SiHMe3 adsorbed on bare Cu(100), coverage 0.99 per nm², intact
functional: vdW-DF2
shortest bond length between an H atom of the adsorbate and an Cu atom of the surface: 1.84 Å